First-principles data

At the r2SCAN level, Al<sub>2</sub>GaZn in P4/mmm shows a color coordinate L* of 95, a CIE a* of -1, a CIE 1976 b* coordinate of -1 and a CIELAB chroma C* of 2.
At the r2SCAN level, HfTiInC in P-3m1 shows a color coordinate L* of 77, a CIE a* of -2, a CIE 1976 b* coordinate of 5 and a CIELAB chroma C* of 6.
According to r2SCAN, Sc<sub>4</sub>Y<sub>2</sub>Si<sub>3</sub>O<sub>2</sub> in I4/mmm has a color coordinate L* of 71, a CIE a* of 0.00, a CIE 1976 b* coordinate of 0.00 and a CIELAB chroma C* of 0.00.
According to r2SCAN+rVV10, ZnFrSbTe<sub>3</sub> in Cmcm has a color coordinate L* of 72, a CIE a* of -4, a CIE 1976 b* coordinate of 5 and a CIELAB chroma C* of 7.